Simulation summary

r2SCAN meta-GGA run on tetragonal Ti₂CoB₂ (titanium cobalt boride) (No. 127) finished: colour CIELAB (L*) = 76, colour CIELAB (a*) = 0.00, colour CIELAB (b*) = -2, colour CIELAB (C*) = 2
r2SCAN meta-GGA run on SrIr3Sn2 (P6/mmm) finished: interband ε2 (0.5 eV) = 54, interband ε2 (0.75 eV) = 44, interband ε2 (1 eV) = 32, interband ε2 (1.25 eV) = 22, interband ε2 (1.5 eV) = 15, interband ε2 (2 eV) = 17
r2SCAN meta-GGA run on orthorhombic intermetallic La₅RhZn₂ (No. 55) finished: colour CIELAB (L*) = 82, colour CIELAB (a*) = -3, colour CIELAB (b*) = 5, colour CIELAB (C*) = 5
r2SCAN meta-GGA run on tetragonal intermetallic Hf₅Co₄Zn (No. 123) finished: field gradient Vzz (Zn) = 0.78 ×10²¹ V/m², field gradient's asymmetry (Zn) = 0.00, quadrupole coupling size (Zn) = 2.29 MHz, highest NQR line (Zn) = 0.686 MHz
r2SCAN+U run on cubic Ba₄Bi₃FeO₁₂ (barium bismuth iron oxide) (No. 229) finished: electrons per atom (filled shells, Fe 3d) = 5.7, band centre from the Fermi level (filled shells, Fe 3d) = -6.34 eV, electrons per atom (filled shells, O 2p) = 5.1, band centre from the Fermi level (filled shells, O 2p) = -3.01 eV
r2SCAN + SOC run on monoclinic SnRuTe (tin ruthenium telluride) (No. 14) finished: r2SCAN gap with the coupling = 0.29 eV
r2SCAN meta-GGA run on tetragonal intermetallic Ca₂Ir₃PtGa₄ (No. 115) finished: permittivity at 633 nm (ε1) = -4.7, permittivity at 633 nm (ε2) = 22
r2SCAN+U run on trigonal LiTlNpF₆ (lithium thallium neptunium fluoride) (No. 163) finished: site moments (Np) = 2.58 μB
r2SCAN meta-GGA run on monoclinic intermetallic Ti₅Ta₅Mo₂ (No. 12) finished: colour CIELAB (L*) = 75, colour CIELAB (a*) = 5, colour CIELAB (b*) = 0.00, colour CIELAB (C*) = 5
r2SCAN meta-GGA run on cubic intermetallic ScMgNiRu (No. 216) finished: unscreened plasma energy of free electrons = 5.52 eV, lowest plasmon = 12.81 eV, plasmonic quality −ε1/ε2 at 633 nm = 0.48, sunlight absorbed by an opaque piece = 39 %, daylight through a 10 nm film = 35 %, mean interband ε2 from 800 to 2500 nm = 32
r2SCAN + SOC run on orthorhombic CrMn₂B₄ (chromium manganese boride) (No. 71) finished: magnetic anisotropy constant = 0.71 MJ/m³, magnetic anisotropy energy = 0.084 meV per magnetic atom, magnetic anisotropy field = 2.5 T, magnetic hardness parameter = 1.33, bound on the energy product = 100 kJ/m³, spin magnetisation = 0.71 T
r2SCAN meta-GGA run on monoclinic intermetallic Ba₃Au₂Al₄ (No. 12) finished: states at the Fermi level per eV per atom of its element (Ba 5d) = 0.68, states at the Fermi level per eV per atom of its element (Au 5d) = 0.090, states at the Fermi level per eV per atom of its element (Al 3p) = 0.67
r2SCAN meta-GGA run on rhombohedral intermetallic La₆CoRu (No. 148) finished: mean Bader basin volume (La) = 34.8 Å³, mean Bader basin volume (Co) = 27.5 Å³, mean Bader basin volume (Ru) = 33.4 Å³
r2SCAN+rVV10 run on rhombohedral Rb₃CeBi₃S₈ (rubidium cerium bismuth sulfide) (No. 166) finished: volume = 30 Å³ per atom
r2SCAN meta-GGA run on hexagonal CaIr₆Ge₃Si (No. 187), 193Ir Mössbauer spectrum finished: mean isomer shift against Ir metal = -0.88 mm/s
HSE06 hybrid DFT run on orthorhombic Cs₃NaSi₄ (cesium sodium silicide) (No. 63) finished: calculated least direct gap = 2.01 eV, calculated band gap with spin-orbit coupling = 1.84 eV